We ran rev-vdW-DF2 on the reaction MoH2Cp2(g) + 20 N2O(g) → Mo(s) + 10 CO2(g) + 6 H2(g) + 20 N2(g) (remark: this method missed its lab check, putting depositions too far uphill) and found that its reaction energy (electronic) is -46.00 eV, its Gibbs free energy change at 200 °C for gaseous reactants and products each at 1 bar is -57.82 eV, its Gibbs free energy change at 300 °C for gaseous reactants and products each at 1 bar is -59.93 eV and its Gibbs free energy change at 400 °C for gaseous reactants and products each at 1 bar is -62.08 eV.
We ran RPBE//rev-vdW-DF2 on the reaction Ru(PF3)5(g) + 5/2 O2(g) → Ru(s) + 5 POF3(g) (remark: this method missed its lab check, putting depositions too far uphill) and found that its reaction energy (electronic) is -11.27 eV, its Gibbs free energy change at 200 °C for gaseous reactants and products each at 1 bar is -12.16 eV, its Gibbs free energy change at 300 °C for gaseous reactants and products each at 1 bar is -12.33 eV and its Gibbs free energy change at 400 °C for gaseous reactants and products each at 1 bar is -12.50 eV.
We ran r2SCAN+rVV10//rev-vdW-DF2 on the reaction Rh(cod)Cp(g) + 13 NH3(g) → Rh(s) + 13 HCN(g) + 43/2 H2(g) (cod: 1,5-cyclooctadiene) (remark: this method missed its lab check, putting depositions too far uphill) and found that its reaction energy (electronic) is 31.00 eV, its Gibbs free energy change at 200 °C for gaseous reactants and products each at 1 bar is 12.65 eV, its Gibbs free energy change at 300 °C for gaseous reactants and products each at 1 bar is 9.87 eV and its Gibbs free energy change at 400 °C for gaseous reactants and products each at 1 bar is 7.03 eV.
When the reaction 1/2 [IrCl3]2(g) → Ir(s) + 3/2 Cl2(g) is calculated with RPBE//rev-vdW-DF2 (remark: this method missed its lab check, putting depositions too far uphill), the reaction energy (electronic) is 0.89 eV, the Gibbs free energy change at 200 °C for gaseous reactants and products each at 1 bar is 0.27 eV, the Gibbs free energy change at 300 °C for gaseous reactants and products each at 1 bar is 0.15 eV and the Gibbs free energy change at 400 °C for gaseous reactants and products each at 1 bar is 0.03 eV.